Computed values

Task: estimate the RPBE ΔSCF on r²SCAN+rVV10 geometries result for a surface Co atom (bonded to 9 Co, and to Co of the adsorbate; level with the adsorbate-free surface's top heavy atom; one of 3 alike) beside the adsorbed product of the step Co(C5H5)(CO)* → Co(C5H5)* + CO* (earlier: CoCp(CO)2 dissociates at its bond to CO) on pristine Co(0001) (at a coverage of 1.19/nm²) (remark: its lab check passed, but had no case like this; its calibration, in a metal, may not carry over; the product may have lower forms; about the mean of a spin-split line).
Answer: core-level Co 2p3/2 binding energy (from the Fermi level, calibrated to one measured line) 778.30 eV